Simulation summary

| Formula | Case | Functional | Remark | Result |
|---|---|---|---|---|
| a free-standing (110) film of 4 cation layers cut from rutile (P42/mnm) SnO2 | 2×1 cell, with 1 × (3 O replaced by 2 N) on each face per 43 Å² cell | r2SCAN+rVV10 | not checked against measurements | cation interlayer distance d_1,2, counted from the surface and averaged over the two sides of the slab 3.363 Å; cation interlayer distance d_2,3, counted from the surface and averaged over the two sides of the slab 3.366 Å |
| a free-standing (100) film of 6 cation layers cut from body-centred tetragonal (P42/mnm) ZnO | indexed on a 5.5 × 5.5 × 3.3 Å cell, 2×1 cell, with 2 H2O taken up on each face per 36 Å² cell | r2SCAN+rVV10 | not checked against measurements | cation interlayer distance d_1,2, counted from the surface and averaged over the two sides of the slab 2.793 Å; cation interlayer distance d_2,3, counted from the surface and averaged over the two sides of the slab 2.759 Å; cation interlayer distance d_3,4, counted from the surface and averaged over the two sides of the slab 2.752 Å |
| isolated slab with 5 metal-atom layers built from bulk P42/nmc HfO₂ in the (101) orientation | 3.6 × 3.6 × 5.2 Å cell setting, surface peroxide formed by adding 4 O per face per 45 Å² cell | r2SCAN+rVV10 | not checked against measurements; it may have no barrier to the lower form; only metastable | cation interlayer distance d_1,2, counted from the surface and averaged over the two sides of the slab 3.093 Å; cation interlayer distance d_2,3, counted from the surface and averaged over the two sides of the slab 2.958 Å |
| 5-cation-layer CeO₂(111) slab (fluorite, Fm-3m) in vacuum | after adsorption of 3 NH₃ per 51 Å² on each of the two surfaces | r2SCAN+rVV10 | not checked against measurements | cation interlayer distance d_1,2, counted from the surface and averaged over the two sides of the slab 3.122 Å; cation interlayer distance d_2,3, counted from the surface and averaged over the two sides of the slab 3.135 Å |
| free-standing ZrO₂ slab (parent phase: polar orthorhombic Pca21, orientation: (101), cation layers: 8) | c-axis polarization, NH-for-O substitution on both sides of the slab (3 per side, cell area 37 Å²) | r2SCAN+rVV10 | not checked against measurements; it may have no barrier to the lower form; only metastable | cation-plane spacing d(1–2), numbered inwards from the face at the positive end of the polarisation 1.526 Å; cation-plane spacing d(2–3), numbered inwards from the face at the positive end of the polarisation 1.909 Å; cation-plane spacing d(3–4), numbered inwards from the face at the positive end of the polarisation 1.901 Å; cation-plane spacing d(4–5), numbered inwards from the face at the positive end of the polarisation 1.836 Å; cation-plane spacing d(5–6), numbered inwards from the face at the positive end of the polarisation 1.858 Å; cation-plane spacing d(6–7), numbered inwards from the face at the positive end of the polarisation 1.936 Å |
| free-standing (001)-cut membrane of rutile-structured GeO₂ (P42/mnm) comprising 10 cationic layers | 2×2 slab, coverage of 8 H₂O per 78 Å² on each face | r2SCAN+rVV10 | not checked against measurements | cation interlayer distance d_1,2, counted from the surface and averaged over the two sides of the slab 1.493 Å; cation interlayer distance d_2,3, counted from the surface and averaged over the two sides of the slab 1.415 Å; cation interlayer distance d_3,4, counted from the surface and averaged over the two sides of the slab 1.452 Å; cation interlayer distance d_4,5, counted from the surface and averaged over the two sides of the slab 1.429 Å; cation interlayer distance d_5,6, counted from the surface and averaged over the two sides of the slab 1.445 Å |
| free-standing 8-cation-layer (101̄0) slab of hexagonal P-3m1 La₂O₃ | indexed with a = 3.9 Å, b = 3.9 Å, c = 6.1 Å, no adsorbates | r2SCAN+rVV10 | not checked against measurements | separation of cation layers 1 and 2 (layer 1 at the face with the higher vacuum level) 3.347 Å; separation of cation layers 2 and 3 (layer 1 at the face with the higher vacuum level) 3.439 Å; separation of cation layers 3 and 4 (layer 1 at the face with the higher vacuum level) 3.400 Å; separation of cation layers 4 and 5 (layer 1 at the face with the higher vacuum level) 3.407 Å; separation of cation layers 5 and 6 (layer 1 at the face with the higher vacuum level) 3.400 Å; separation of cation layers 6 and 7 (layer 1 at the face with the higher vacuum level) 3.438 Å |